Computed values

MnPd3B2C2 (space group P-6m2, hexagonal) / SevenNet-l3i5 (machine-learned potential) / formation energy: 0.33 eV/atom
Ti3Co2Ni2Si5 (space group Pmm2, orthorhombic) / MACE-MPA-0 (machine-learned potential) / formation energy: -0.52 eV/atom
W4Ag3 (space group Fmm2, orthorhombic) / r²SCAN+D3(BJ)-ATM+SOC (remark: doubtful: it includes the strain energy of another functional's geometry) / formation energy: 0.45 eV/atom
GeSn3 (space group P2/m, monoclinic) / optB88-vdW / formation energy: 0.04 eV/atom
ScGaN2 (space group P4/mmm, tetragonal) / r²SCAN / formation energy: -1.11 eV/atom
ZrMoTe4 (space group P-6m2, hexagonal) / GGA-PBE (remark: doubtful: it includes the strain energy of another functional's geometry) / formation energy: -0.48 eV/atom
Ga2Al4AsPSb4 (space group P3m1) / GGA-PBE / formation energy: -0.23 eV/atom
InGa3O6 (space group Cm, monoclinic) / GGA-PBEsol / formation energy: -1.87 eV/atom
CuVOTe (space group P4/nmm, tetragonal) / GGA-PBEsol / formation energy: -0.81 eV/atom
BN (space group P-6m2, hexagonal) / DFT-LDA / formation energy: 0.94 eV/atom; vs expt.: BN (hexagonal, P63/mmc): formation enthalpy = -252.5 kJ/mol (298 K)
LiNiSnO4 (space group Imma) / PBE+U / formation energy: -1.76 eV/atom
WMoSTe3 (space group P3m1, trigonal) / r²SCAN+rVV10 (remark: doubtful: it includes the strain energy of another functional's geometry) / formation energy: -0.35 eV/atom
Ca2Al3As3 (space group P4mm, tetragonal) / GGA-PBEsol / formation energy: -0.45 eV/atom
W2Se3S (space group R3m, rhombohedral) / r²SCAN (remark: doubtful: it includes the strain energy of another functional's geometry) / formation energy: -0.68 eV/atom
Zr6Fe7Ga16 (space group I4/mmm, tetragonal) / GGA-PBE / formation energy: -0.35 eV/atom
VGeO4 (space group Cmmm) / revPBE (remark: doubtful: it includes the strain energy of another functional's geometry) / formation energy: -1.81 eV/atom
GaNbSe4 (space group P2/m, monoclinic) / PBE+D3(BJ) / formation energy: -0.52 eV/atom
CdHg5Te6 (space group Pm, monoclinic) / PET-OMat-S (machine-learned potential) / formation energy: -0.21 eV/atom
LiCNS (space group P63mc, hexagonal) / PET-MAD-S 1.6 (machine-learned potential) / formation energy: -0.47 eV/atom
LuAlO3 (space group R32, rhombohedral) / r²SCAN / formation energy: -3.45 eV/atom
WP (space group P63mc, hexagonal) / GGA-PBE / formation energy: 0.11 eV/atom
HfNb2CN2 (space group P3m1, trigonal) / GGA-PBE (remark: doubtful: it includes the strain energy of another functional's geometry) / formation energy: -1.13 eV/atom
Ge2Si5C5 (space group Cm, monoclinic) / revPBE+D3(BJ) (remark: doubtful: it includes the strain energy of another functional's geometry) / formation energy: 0.48 eV/atom
δ-H3AlO3 / GGA-PBE / formation energy: -1.73 eV/atom; vs expt.: H3AlO3 (phase not stated): formation enthalpy = -1277 kJ/mol (298 K)